First-principles data

At the r2SCAN meta-GGA level, Bi2GeO5 [Cmc21] shows a calculated least direct gap of 3.13 eV and a calculated band gap with spin-orbit coupling of 2.74 eV. Experiment gives Bi2GeO5 (orthorhombic, Cmc21) an optical gap of 3.35 eV (powder, nanostructure, from absorption edge near 370 nm, nanosheet microflowers, UV-vis diffuse reflectance). At the r2SCAN+rVV10 level, HgCdAsBr [Pmma] shows a calculated least direct gap of 1.55 eV and a calculated band gap with spin-orbit coupling of 1.54 eV.